## Fm-3m ZrC(100) on I41md TaAs(001)
r²SCAN+rVV10 results
shortest distance across: 2.09 Å
contact potential: -0.0484 eV

## cubic CsF(100)/cubic Si(100), coincidence cell 3
r²SCAN+rVV10 results
shortest distance across: 1.69 Å
interface dipole: -1.52 eV

## tetragonal SrTiN₂(001)/cubic Cu₃VSe₄(100)
r²SCAN+rVV10 results
shortest distance across: 1.83 Å

## Fm-3m Au(111) on R-3m MgCN2(01-12)
r²SCAN+rVV10 results
shortest distance across: 2.63 Å
interface dipole: 0.807 eV

## cubic Ag(111)/trigonal Ho₂O₂Se(0001)
r²SCAN+rVV10 results
shortest distance across: 2.54 Å
interface dipole: 0.983 eV

## Pm-3m Cu3Au(110) on P-3m1 Mg3Nb6O11(11-20)
r²SCAN+rVV10 results
shortest distance across: 1.91 Å
interface dipole: 1.22 eV

## tetragonal Nb₃Si₂(100)/tetragonal CaWO₄(101)
r²SCAN+rVV10 results
shortest distance across: 2.09 Å
interface dipole: 1.38 eV

## orthorhombic FeAl₃Si₂(001)/tetragonal GeO₂(100), coincidence cell 2
r²SCAN+rVV10 results
shortest distance across: 1.78 Å
interface dipole: -1.17 eV

## Fm-3m NaCl(100) on Pm-3m KMgH3(100)
r²SCAN+rVV10 results
shortest distance across: 2.46 Å

## Fm-3m Al(111) on Fm-3m PbF2(111)
r²SCAN+rVV10 results
shortest distance across: 1.78 Å
interface dipole: 0.461 eV

## cubic SmRh(110)/rhombohedral Ba₃Nb₂O₈(011̄5)
r²SCAN+rVV10 results
shortest distance across: 2.18 Å
interface dipole: 1.23 eV

## P4/mbm Hf3Si2(100) on Pn-3m SiC2N4(110)
r²SCAN+rVV10 results
shortest distance across: 2.19 Å
interface dipole: -1.46 eV